## amorphous In-Zn-O with In:Zn = 1:5, Zn atom (neighbours O at 1.94, 2.02, 2.03 and 2.15 Å; nearest metal Zn at 2.84 Å; 2.38 Å from the defect) at interstitial H (charge +1; as a hydroxyl; nearest metals Zn at 2.2 Å, Zn at 2.4 Å, Zn at 2.6 Å, Zn at 2.7 Å and In at 2.8 Å)
HSE06 on r2SCAN geometries results
remark: such values missed their lab check; a learned potential made the glass
quadrupole coupling C_Q of ⁶⁷Zn: 19.1 MHz
field-gradient asymmetry η: 0.45

## amorphous Ga-Zn-O with Ga:Zn = 1:5, Zn atom (bonded to 4 O; 3.59 Å from the defect) at interstitial H (charge -1; as a hydroxyl; nearest metals Ga at 2.4 Å, Zn at 2.4 Å, Zn at 2.8 Å, Zn at 3.0 Å and Zn at 3.1 Å)
LAK on r2SCAN geometries results
remark: such values missed their lab check; a learned potential made the glass; metals trap two of the electrons, and in HSE06 such forms are almost never as stable as charge +1; includes a lasting rearrangement of the glass
quadrupole coupling C_Q of ⁶⁷Zn: 22.0 MHz